low-density amorphous InGaZnO₄ (5.53 g/cm³), O atom (bonded to 2 In and 2 Ga; to 3 In and 1 Ga without the defect; 3.01 Å from the defect) at an O vacancy holding one H (charge -1; as H on metal; the missing O was bonded to 2 In, 1 Ga and 1 Zn; nearest metals Zn at 1.6 Å, In at 2.0 Å, In at 2.7 Å, Ga at 3.3 Å and Zn at 3.4 Å) | DFT (r2SCAN) (remark: such values missed their lab check; a learned potential made the glass; metals trap two of the electrons, and in HSE06 such forms are almost never as stable as charge +1; includes a lasting rearrangement of the glass) | quadrupole coupling C_Q of ¹⁷O -3.87 MHz | field-gradient asymmetry η 0.88
surface of dried amorphous SiO₂, with exposed Si atoms under strain and 1.4 free OH per square nanometre, surface O atom (bonded to 2 Si, and to Hf of the adsorbate; 0.5 Å below the adsorbate-free surface's top heavy atom) beside intact adsorbed Hf(NEtMe)4, coverage 0.69 per nm² | r2SCAN on r2SCAN+rVV10 geometries (remark: one small patch, and a learned potential made the glass; the surface is metastable, as it has a lower form; at best metastable, as a reacted form is lower) | Bader charge of O (ground state) -1.58 e | Bader charge of O (with the core hole, counting its charge) -0.93 e